Formula & System & Method & Remark & Result \\
\hline
atomic sulfur on Pd(111) & S at its most stable site, 1.7 atoms/nm² & RPBE on rescaled rev-vdW-DF2 geometries & the same calculation in rev-vdW-DF2 missed its lab check on pure metals & sulfur chemisorption energy (gas reference: H2S minus H2, exothermic negative) -1.36 eV \\
atomic B on the ferromagnetic Ni(111) surface & 2.1 B atoms/nm², most stable site & RPBE on rescaled rev-vdW-DF2 geometries & the same calculation in rev-vdW-DF2 missed its lab check on pure metals & adsorption energy of B relative to gas-phase BH3 − 3/2 H2 (negative = exothermic) -0.26 eV \\
clean InN(000-1)-2×2 with In adatoms & reaction GaH(g) → GaH* (adsorption of a growth species), 1.30 nm² cell & HSE06-D3(BJ)//r2SCAN+rVV10 & not checked against measurements; a bond of the slab itself opens & reaction energy for adsorption (negative if exothermic) -4.30 eV \\
one N2 molecule on free-standing graphene with a hexagonal pore made by removing one C6 ring & - & HSE06-D3(BJ) on r2SCAN+rVV10 geometries & r2SCAN+rVV10 missed its lab check on the few such cases measured; the molecule can also react with the sheet & energy of the physisorbed state relative to the separated adsorbate and surface -0.133 eV \\